Task: estimate the GGA-PBEsol result for monoclinic barium bismuth oxyborate (BaBiBO₄) in C2/m (remark: doubtful: it relaxed to a cell whose proportions differ from the given one's by over 8%).
Answer: calculated largest gap near EF 3.039 eV and calculated HOMO-LUMO gap 3.039 eV

Task: estimate the optB88-vdW result for the (100) surface plane of tetragonal CaAg₂SnS₄ in I-42m (6.1 Å film) (remark: doubtful: it includes the strain energy of another functional's geometry).
Answer: surface energy per unit area 0.78 J/m^2

Q: What does HSEsol give for a Cr substitutional on Mo (CrMo) in rhombohedral Ta₃W₃Mo in R3m (1 in 4)?
A: The DOS near EF (about ±0.4 eV) is 0.511 states/eV per atom.

Task: estimate the PBEsol+DMFT result for Fe2GaAl in Pm-3m.
Answer: largest long-lived d-shell local moment in the paramagnetic state 0.832 Bohr magnetons and max. instantaneous d moment 1.876 Bohr magnetons

Task: estimate the HSE06 hybrid DFT result for the (10-10) surface of Hf6NiSe2 in P-62m (6.3 Å film).
Answer: DOS near EF (about ±0.2 eV) 0.858 states/eV per atom

Task: estimate the r2SCAN meta-GGA result for MgHg3Te4 in P-43m.
Answer: a 6.544 Å

Task: estimate the optPBE-vdW result for tetragonal EuCo₂P₂ in I4/mmm.
Answer: net spin moment 1.59 μ_B/atom

Task: estimate the HSE06 hybrid DFT result for the (10-10) surface plane of hexagonal Sc₆IrAs₂ in P-62m (6.3 Å film).
Answer: DOS near EF (about ±0.2 eV) 0.640 states/eV per atom

Q: What does PBEsol+D3 give for a B substitutional on Ge (BGe) in clinopyroxene magnesium metagermanate (1 in 8) (remark: doubtful: it includes the strain energy of another functional's geometry)?
A: The energy of substitution is 0.15 eV.

Task: estimate the r2SCAN meta-GGA result for Cu substituting for Mn in Na2MnGeO4 in Pc (1 in 4).
Answer: energy of substitution 3.14 eV

Q: What does HSE06 hybrid DFT give for the (110) surface plane of tetragonal Ru₄Ir₄Co in I4/mmm (11.3 Å film)?
A: The calculated VBM–CBM gap is 0.00 eV.

Q: What does DFT-LDA give for a Hg substitutional on Na (HgNa) (site 1 of 2) in rhombohedral Na₂LiIrCl₆ in R3 (1 in 8)?
A: The net spin magnetic moment per cell is 0.942 Bohr magnetons and the largest local spin magnetic moment μ_spin is 0.266 Bohr magnetons.

Task: estimate the r2SCAN+SOC result for the (10-10) surface plane of hexagonal Mg₃Y₃PtPd₂ in P-62m (6.3 Å film).
Answer: DOS near EF (about ±0.2 eV) 0.737 states/eV per atom

Task: estimate the r2SCAN meta-GGA result for a Cu substitutional on Ni (CuNi) (11-fold site) in hexagonal CaNi₆As₄ in P-6m2 (1 in 18).
Answer: a 6.829 Å, lattice parameter c 3.736 Å, average nearest-neighbor distance at the 11-coordinate dopant site 2.647 Å and volume change per atom 0.758 %

Task: estimate the r2SCAN meta-GGA result for the (010) surface plane of monoclinic Y₂ScGaN₄ in C2/m (8.1 Å film).
Answer: mean distance to the closest neighbouring atom 2.072 Å, distance between the top and bottom atomic planes of the slab 7.280 Å and shortest interatomic distance 1.775 Å

Q: What does r2SCAN meta-GGA give for neutral P on the As site (PAs) (site 3 of 4) in triclinic In₇PAs₄Sb₂ in P1 (28-atom cell)?
A: The mean radial displacement of the defect's first coordination shell (positive outward) is -0.060 Å and the displacement d_max of the most displaced host atom is 0.066 Å.

Q: What does DD-PBE0 give for rhombohedral SnZrBr₆ in R-3?
A: The calculated largest gap near EF is 3.045 eV and the calculated HOMO-LUMO gap is 3.045 eV.

Q: What does SG4 give for P substituting for Ge (site 6 of 8) in Sn5Ge8Si in Imm2 (1 in 16)?
A: The DOS near EF (about ±0.4 eV) is 0.157 states/eV per atom.

Q: What does r2SCAN+rVV10 give for an In substitutional on Pb (InPb) (site 2 of 2) in monoclinic Cs₃RbCd₂Pb₂ in Pm (1 in 8)?
A: The energy of substitution is 0.69 eV.

Task: estimate the r2SCAN meta-GGA result for the (010) surface plane of monoclinic La₃Co₂Ni₄ in C2/m (4.0 Å film).
Answer: net spin moment 0.35 μ_B/atom

Q: What does BLYP give for orthorhombic Zn₂SiGeAs₄ in Ama2?
A: The DOS near EF (about ±0.4 eV) is 0.122 states/eV per atom.

Task: estimate the HSEsol result for the (110) surface plane of tetragonal MnCo₃Al₄ in P4/mmm (4.0 Å film).
Answer: net spin moment 1.02 μ_B/atom

Task: estimate the DFT-LDA result for the (100) surface plane of monoclinic ordered In₀.₆Ga₀.₄P in C2 (9.0 Å film).
Answer: valence band maximum below the vacuum level 4.71 eV

Q: What does r2SCAN+D3(BJ)-ATM give for a Zr substitutional on Sr (ZrSr) in trigonal SrCaGe in P31m (1 in 9)?
A: The energy of substitution is 1.72 eV.